Sc3FeC4 [Immm, #71], double counting: fixed, bands: r2scan, kelvin: 600
functional: r2SCAN+DMFT at 600 K with a fixed double counting
magnetic-ion character at the poorer band edge in DMFT, set to 0 if gapless or if a wide band determines the gap: 0.00 %

Sr2Ge [Fm-3m, #225]
functional: r²SCAN
incompressibility: 30 GPa

LaTi4Pd2 [P4/nmm, #129]
functional: r²SCAN
remark: the magnetic order is undecided
highest magnetic moment on any atom: 0.95 μB
volume magnetization μ0M: 0.12 T
abs(P(EF)): 11 %
ferromagnetic stabilization energy relative to the lowest competing magnetic order: 2 meV per magnetic atom

MnCuZnP2 [P2_1, #4]
functional: r2SCAN+rVV10
atomic volume: 14 Å³ per atom

NiPtGeO5 [Pc]
functional: r2SCAN+U
atomic volume: 12 Å³ per atom

CrTiO3 [R3c, #161]
functional: r2SCAN+U
energy of the lowest non-altermagnetic order relative to the lowest altermagnetic order: -10.8 meV per magnetic atom

CrAlSi2 [Cmcm, #63], double counting: fixed, bands: pbesol, kelvin: 600
functional: PBEsol+DMFT at 600 K with a fixed double counting
magnetic-ion character at the poorer band edge in DMFT, set to 0 if gapless or if a wide band determines the gap: 0.00 %

CoRu2S6 [Pca21]
functional: r2SCAN+rVV10
atomic volume: 15 Å³ per atom

ZnAl2Se4 [P-42c, #112]
functional: DD-r2SCANH with spin-orbit coupling
calculated Eg: 4.1 eV
experiment: ZnAl2Se4 (I-4): band gap 3.68 eV (single crystal, 10 K, direct, from A exciton series limit, E||c, excitonic reflection spectra)

Co2PtCu2 [P4/mmm]
functional: r²SCAN
remark: the magnetic order is undecided
highest magnetic moment on any atom: 2.10 μB
volume magnetization μ0M: 0.78 T
abs(P(EF)): 52 %
ferromagnetic stabilization energy relative to the lowest competing magnetic order: 0.0 meV per magnetic atom

Ni3CoO4 [R-3m, #166]
functional: HSE
Young's modulus E from the HSE06 hybrid functional: 255 GPa
HSE06 shear modulus G: 98 GPa

Nb2Mn3Be [P63/mmc], (10-13) surface
functional: r²SCAN
E_surf: 2.4 J m-2